r²SCAN+SOC predicts that B2 ruthenium aluminide has a DOS within ~0.2 eV of E_F of 0.742 states/eV per atom and a mean Fermi speed of 5.789 10⁵ m/s.
r²SCAN+SOC predicts that Fe2CrCSn [P4/mmm, tetragonal] has a DOS within ~0.2 eV of E_F of 0.667 states/eV per atom, a largest local spin magnetic moment μ_spin of 2.544 μB and a maximum absolute m_orb over all atomic sites of 0.043 μB.
TPSS predicts that TiZrMoIr [F-43m, cubic] (keeping the TiTaMoIr lattice) has a DOS within ~0.2 eV of E_F of 0.810 states/eV per atom and a mean Fermi speed of 3.721 10⁵ m/s.
MS2 gives SrCaGa2 [Amm2, orthorhombic] a DOS within ~0.2 eV of E_F of 0.490 states/eV per atom and a mean Fermi speed of 5.077 10⁵ m/s.
SCAN gives Nb2MoPt [P4/mmm, tetragonal] (keeping the Nb2MoCu lattice) a DOS within ~0.2 eV of E_F of 0.856 states/eV per atom and a mean Fermi speed of 3.940 10⁵ m/s.
r2SCAN predicts that NbMo3CN3 [P3m1, trigonal] has a DOS within ~0.2 eV of E_F of 0.309 states/eV per atom.
PBEsol+D3(BJ) gives In2S2Te [Immm, orthorhombic] a DOS within ~0.2 eV of E_F of 0.290 states/eV per atom.
WC predicts that Ti2V2N3 [C2/m] has a DOS within ~0.2 eV of E_F of 0.541 states/eV per atom.
HSE06 predicts that Ba2NiHg [R3m, rhombohedral] has a DOS within ~0.2 eV of E_F of 0.665 states/eV per atom and a mean Fermi speed of 3.660 10⁵ m/s.
MVS gives PtBiTe [Pmn21, orthorhombic] a DOS within ~0.2 eV of E_F of 0.520 states/eV per atom.
LDA predicts that Lu2CuAl3 [Cm, monoclinic] has a DOS within ~0.2 eV of E_F of 0.625 states/eV per atom.
rev-vdW-DF2 predicts that BaGe3Si [I4mm] has a DOS within ~0.2 eV of E_F of 0.391 states/eV per atom.
HSE06 gives V6CuNi [Pm-3, cubic] a DOS within ~0.2 eV of E_F of 0.940 states/eV per atom.
rev-vdW-DF2+SOC gives TiPtSSe3 [Pm, monoclinic] a DOS within ~0.2 eV of E_F of 0.075 states/eV per atom.
r2SCAN gives NbRhPtZn [I-4m2] a DOS within ~0.2 eV of E_F of 0.375 states/eV per atom, a mean Fermi speed of 3.283 10⁵ m/s, a polarization-averaged intraband plasma energy of 2.981 eV, a Drude plasma frequency for light polarized in the basal plane of 2.387 eV, a free-carrier plasma energy in the c direction of 3.906 eV and a directionally averaged resistivity–mean free path product of 25.13 10⁻¹⁶ Ω m².
LAK gives Zr7Au [P4/mmm, tetragonal] (keeping the Nb7Au lattice) a DOS within ~0.2 eV of E_F of 0.805 states/eV per atom.
MS1 gives PdSbAs [Pmn21] a DOS within ~0.2 eV of E_F of 0.385 states/eV per atom.
HSE06 predicts that T′-phase lanthanum cuprate (-2.25% biaxial strain parallel to (100), zero out-of-plane strain) has a DOS within ~0.2 eV of E_F of 0.083 states/eV per atom, an E_strained − E_unstrained of 14.36 meV/atom and an average in-plane normal stress (+ tensile, − compressive) of -7.549 GPa.
optB88-vdW predicts that Ba2IrNi [R3m, rhombohedral] has a DOS within ~0.2 eV of E_F of 0.754 states/eV per atom, a mean Fermi speed of 2.567 10⁵ m/s and a largest local spin magnetic moment μ_spin of 0.000 μB.
r2SCAN gives In2AlP3 [P-3m1, trigonal] (biaxially strained by -1% in the (0001) plane) a DOS within ~0.2 eV of E_F of 0.438 states/eV per atom, a polarization-averaged intraband plasma energy of 5.190 eV, a Drude plasma frequency for light polarized in the basal plane of 5.172 eV, a free-carrier plasma energy in the c direction of 5.225 eV, a directionally averaged resistivity–mean free path product of 13.19 10⁻¹⁶ Ω m² and an ab-plane ρ × λ of 12.91 10⁻¹⁶ Ω m².
LDA gives Al4Sb3As [R-3m] a DOS within ~0.2 eV of E_F of 0.408 states/eV per atom.
SCAN gives ScPtAgIn [F-43m, cubic] a DOS within ~0.2 eV of E_F of 0.449 states/eV per atom and a mean Fermi speed of 6.270 10⁵ m/s.
r²SCAN+rVV10 gives Mg2YRu2 [I4/mmm] a DOS within ~0.2 eV of E_F of 0.671 states/eV per atom, a spin polarization around the Fermi energy of -54.74 % and a largest local spin magnetic moment μ_spin of 1.006 μB.
r2SCAN predicts that AgAl3 [C2/c, monoclinic] has a DOS within ~0.2 eV of E_F of 0.335 states/eV per atom.
optB86b-vdW predicts that WMn2 [Fd-3m, cubic] has a DOS within ~0.2 eV of E_F of 1.217 states/eV per atom.
r2SCAN gives 4H-copper [P63/mmc, hexagonal] a DOS within ~0.2 eV of E_F of 0.298 states/eV per atom and a mean Fermi speed of 10.71 10⁵ m/s.
OFR2 predicts that CaYCdAg [F-43m, cubic] has a DOS within ~0.2 eV of E_F of 0.717 states/eV per atom and a mean Fermi speed of 4.967 10⁵ m/s.
LDA predicts that WZnAl2 [I4/mmm, tetragonal] has a DOS within ~0.2 eV of E_F of 0.083 states/eV per atom.
TPSS predicts that Bi3FeO [Pm-3m] (on the lattice of Bi3GaO) has a DOS within ~0.2 eV of E_F of 0.966 states/eV per atom, a spin polarization around the Fermi energy of -33.24 % and a largest local spin magnetic moment μ_spin of 2.945 μB.
r2SCAN predicts that RuPt3 [P4/mmm, tetragonal] has a DOS within ~0.2 eV of E_F of 1.241 states/eV per atom, a mean Fermi speed of 3.769 10⁵ m/s, a polarization-averaged intraband plasma energy of 7.067 eV, a Drude plasma frequency for light polarized in the basal plane of 7.547 eV, a free-carrier plasma energy in the c direction of 5.995 eV and a directionally averaged resistivity–mean free path product of 5.457 10⁻¹⁶ Ω m².
vdW-DF predicts that La3ZnN3 [P4/mmm] has a DOS within ~0.2 eV of E_F of 0.408 states/eV per atom.
mBEEF gives HfTiRu2 [Fm-3m] (+2.4% biaxial strain in the (001) plane, other dimensions held) a DOS within ~0.2 eV of E_F of 0.200 states/eV per atom, an E_strained − E_unstrained of 25.74 meV/atom and an average in-plane normal stress (+ tensile, − compressive) of 11.67 GPa.